Calculated properties

compound & system & theory & remark & result \\
\hline
the reaction SiHOC(CH3)(CHC(CH3)(O))* → acac* + SiH* on Rh(211) & acac: acetylacetonate & harmonic transition-state theory on r2SCAN+rVV10//rev-vdW-DF2 & the same calculation in rev-vdW-DF2 missed its lab check on barriers; a bond is so stretched that an adsorbate may be little more than its pieces; the slab's lower magnetic state isn't used & log10 k$_{fwd}$ (s⁻¹) at 200 °C 7.2; log10 k$_{fwd}$ (s⁻¹) at 300 °C 8.2; log10 k$_{fwd}$ (s⁻¹) at 400 °C 8.9 \\
dissociation of adsorbed N2H4 into adsorbed NH2NH and H on Cu(111) & - & harmonic transition-state theory on rev-vdW-DF2 & this method missed its lab check on barriers & log10 k$_{fwd}$ (s⁻¹) at 200 °C 0.7; log10 k$_{fwd}$ (s⁻¹) at 300 °C 2.7; log10 k$_{fwd}$ (s⁻¹) at 400 °C 4.1; log10 k$_b$ (s⁻¹ per site, unit coverages) at 300 °C 3.8; log10 of the reactive sticking coefficient at 300 °C -6.6 \\